Computed values

Calculations on FeNi2Ga (space group P4/mmm) (at 5 GPa) with PBEsol+DMFT yield a calculated energy gap of 0.00 eV.
With r2SCAN meta-GGA, we obtain for TiNbSb (space group Pnma) a theoretical density of 7.550 g/cm3, an avg. NN distance rNN of 2.798 Å, an a-axis lattice constant of 7.076 Å, a b-axis lattice constant of 3.647 Å, a lattice parameter c of 8.950 Å and a closest interatomic contact involving niobium of 2.777 Å.